compound	case	theory	result
gaseous Ga(OiPr)2	name: diisopropoxogallium	ωB97M-V//ωB97X-D3(BJ)	Ga 4s weight in the hole orbital created by vertical ionization 36 %; O 2p weight in the hole orbital created by vertical ionization 32 %; Ga 4p weight in the hole orbital created by vertical ionization 15 %; C 2p weight in the hole orbital created by vertical ionization 6 %; portion of the vertically ionised orbital falling outside the shells occupied in the free atoms 7 %; hole-orbital RMS radius (vertical ionisation) 1.9 Å
gaseous GaCl	name: gallium monochloride	ωB97M-V//ωB97X-D3(BJ)	Ga 4s weight in the hole orbital created by vertical ionization 44 %; Cl 3p weight in the hole orbital created by vertical ionization 42 %; Ga 4p weight in the hole orbital created by vertical ionization 12 %; hole-orbital RMS radius (vertical ionisation) 1.9 Å
gaseous GaMe(OMe)	name: methoxo(methyl)gallium	ωB97M-V//ωB97X-D3(BJ)	Ga 4s weight in the hole orbital created by vertical ionization 30 %; Ga 4p weight in the hole orbital created by vertical ionization 28 %; C 2p weight in the hole orbital created by vertical ionization 16 %; O 2p weight in the hole orbital created by vertical ionization 12 %; portion of the vertically ionised orbital falling outside the shells occupied in the free atoms 7 %; hole-orbital RMS radius (vertical ionisation) 1.8 Å
gaseous GaCl(OEt)	name: chloro(ethoxo)gallium	ωB97M-V//ωB97X-D3(BJ)	Ga 4s weight in the hole orbital created by vertical ionization 38 %; O 2p weight in the hole orbital created by vertical ionization 18 %; Cl 3p weight in the hole orbital created by vertical ionization 17 %; Ga 4p weight in the hole orbital created by vertical ionization 16 %; portion of the vertically ionised orbital falling outside the shells occupied in the free atoms 7 %; hole-orbital RMS radius (vertical ionisation) 1.9 Å
gaseous GaMe(OH2)	name: aqua(methyl)gallium	ωB97M-V//ωB97X-D3(BJ)	Ga 4s weight in the hole orbital created by vertical ionization 31 %; C 2p weight in the hole orbital created by vertical ionization 31 %; Ga 4p weight in the hole orbital created by vertical ionization 25 %; C 2s weight in the hole orbital created by vertical ionization 4 %; portion of the vertically ionised orbital falling outside the shells occupied in the free atoms 5 %; hole-orbital RMS radius (vertical ionisation) 1.9 Å
gaseous Ga(hfac)	name: (hexafluoroacetylacetonato)gallium	ωB97M-V//ωB97X-D3(BJ)	Ga 4s weight in the hole orbital created by vertical ionization 59 %; O 2p weight in the hole orbital created by vertical ionization 18 %; Ga 4p weight in the hole orbital created by vertical ionization 12 %; hole-orbital RMS radius (vertical ionisation) 1.8 Å
gaseous Ga(Me-amd)	name: (N,N'-dimethylacetamidinato)gallium	ωB97M-V//ωB97X-D3(BJ)	Ga 4s weight in the hole orbital created by vertical ionization 38 %; N 2p weight in the hole orbital created by vertical ionization 26 %; Ga 4p weight in the hole orbital created by vertical ionization 21 %; C 2p weight in the hole orbital created by vertical ionization 6 %; hole-orbital RMS radius (vertical ionisation) 2.0 Å
gaseous GaCl2(NMe3)	name: dichloro(trimethylamine)gallium	ωB97M-V//ωB97X-D3(BJ)	Ga 4s weight in the hole orbital created by vertical ionization 35 %; Cl 3p weight in the hole orbital created by vertical ionization 25 %; Ga 4p weight in the hole orbital created by vertical ionization 24 %; N 2p weight in the hole orbital created by vertical ionization 5 %; portion of the vertically ionised orbital falling outside the shells occupied in the free atoms 7 %; hole-orbital RMS radius (vertical ionisation) 1.9 Å